- Cs2O in R-3m, +4.5% shear strain between [0001] and [1-100]: revPBE+D3(BJ) electron effective mass 0.37 electron masses
- Cs2Sc2SO3 in R-3m: DFT (LDA) electron effective mass 0.38 electron masses
- GeSb₂STe₃, 2D sheet, uniaxial strain εyy = -3%, y in-plane and ⊥ shortest lattice vector: DFT (PBEsol) (remark: doubtful: the gap is so narrow that the bands may be inverted) electron effective mass 0.25 electron masses
- AuCl in P4₂/ncm: PBE+D3(BJ) (remark: doubtful) electron effective mass 0.81 electron masses